Computed values

the Σ3 (111)[1-10] symmetric tilt grain boundary in rock-salt HfN was studied in DFT-r2SCAN, where its shortest Hf-Hf distance equals 3.18 Å, its shortest Hf-N distance equals 2.24 Å and its shortest N-N distance equals 2.79 Å.

Within DFT-r2SCAN, the (021) twin boundary in monoclinic HfO2 is found to have a shortest Hf-Hf distance of 3.22 Å, a shortest Hf-O distance of 1.94 Å and a shortest O-O distance of 2.40 Å.

the (22-45)[1-100] symmetric tilt grain boundary in hcp Hf was studied in DFT-r2SCAN (remark: may depend on the cell's size), where its shortest Hf-Hf distance equals 2.75 Å.